Computed values

reaction Al(CH3CH(CH2)CH3)3(g) + Ru(EtCp)2(g) → RuAl(s) + 7/4 EtCpH(g) + 3 CH3C(CH2)CH3(g) + 7/8 C2H4(g), EtCpH: 1-ethylcyclopentadiene
functional: ωB97M-V with measured sublimation enthalpies and rev-vdW-DF2's formation energy of the solid
remark: this method missed its lab check
enthalpy of reaction at 298 K: 1.30 eV

reaction Cu(hfac)(cod)(g) + 3 Al(CH3)3(g) → CuAl2(s) + Al(hfac)(CH3)2(g) + cod(g) + 7/3 CH3CCH(g) + 35/6 H2(g), cod: 1,5-cyclooctadiene, hfac: hexafluoroacetylacetonate
functional: ωB97M-V with measured sublimation enthalpies and rev-vdW-DF2's formation energy of the solid
remark: this method missed its lab check
enthalpy of reaction at 298 K: 3.93 eV

reaction Ni(dmap)2(g) + 2 SiH3N(CH3)2(g) → NiSi2(s) + Hdmap(g) + CH3N(CH3)CH2C(CH3)O(g) + 2 HN(CH3)2(g) + 2 H2(g), Hdmap: 1-dimethylamino-2-propanol, dmap: 1-dimethylamino-2-propoxide
functional: ωB97M-V with measured sublimation enthalpies and rev-vdW-DF2's formation energy of the solid
remark: this method missed its lab check
enthalpy of reaction at 298 K: -0.76 eV

reaction WOCl4(g) → W(s) + 2 Cl2(g) + 1/2 O2(g)
functional: CCSD(T) with measured sublimation enthalpies
enthalpy of reaction at 298 K: 7.03 eV

reaction 1/4 [CuCl]4(g) + 1/4 B2H6(g) → Cu(s) + 1/2 BHCl2(g) + 1/2 H2(g)
functional: ωB97M(2) with measured sublimation enthalpies
remark: the same calculation in ωB97M-V missed its lab check
enthalpy of reaction at 298 K: -0.18 eV

reaction 6 Al(CH3)3(g) + 1/2 [ScBr3]2(g) → Al3Sc(s) + 3 AlBr(g) + 18 CH3(g)
functional: CCSD(T) with measured sublimation enthalpies and rev-vdW-DF2's formation energy of the solid
enthalpy of reaction at 298 K: 35.28 eV

reaction TiF4(g) + 3/2 Si2H6(g) → TiSi2(s) + SiF4(g) + 9/2 H2(g)
functional: ωB97M-V with measured sublimation enthalpies and rev-vdW-DF2's formation energy of the solid
remark: this method missed its lab check
enthalpy of reaction at 298 K: -2.79 eV

deposition of solid Pt from gaseous Pt(PF₃)₄ and H₂O₂ by Pt(PF₃)₄ + 4 H₂O₂ → Pt + 4 POF₃ + 4 H₂O, with all other species gaseous
functional: ωB97M(2) with measured sublimation enthalpies
remark: the same calculation in ωB97M-V missed its lab check
enthalpy of reaction at 298 K: -14.49 eV

the reaction 7/4 TiI4(g) + 4 Si2Cl6(g) → TiSi(s) + 3/4 TiCl4(g) + 7 SiCl3I(g)
functional: ωB97M-V with measured sublimation enthalpies and rev-vdW-DF2's formation energy of the solid
remark: this method missed its lab check
enthalpy of reaction at 298 K: -1.35 eV

reaction MoO2(acac)2(g) + 4/3 BH3(g) → Mo(s) + 4/3 BH2OC(CH3)(CHC(CH3)(O))(g) + 10/3 CO(g) + 3 H2(g), acac: acetylacetonate
functional: CCSD(T) with measured sublimation enthalpies
enthalpy of reaction at 298 K: 1.13 eV

reaction MoH2Cp2(g) + 2 SiH4(g) → MoSi2(s) + 10/3 C2H2(g) + 10/3 CH4(g)
functional: ωB97M-V with measured sublimation enthalpies and rev-vdW-DF2's formation energy of the solid
remark: this method missed its lab check
enthalpy of reaction at 298 K: 0.58 eV

reaction 9 Cu(P(CH3)3)Cp(g) + 7 Al(CH3)3(g) → Cu9Al4(s) + 3 Al(CH3)2Cp(g) + 6 CpH(g) + 9 P(CH3)3(g) + 15/2 C2H4(g) + 9/2 H2(g)
functional: ωB97M(2) with measured sublimation enthalpies and rev-vdW-DF2's formation energy of the solid
remark: the same calculation in ωB97M-V missed its lab check
enthalpy of reaction at 298 K: 6.66 eV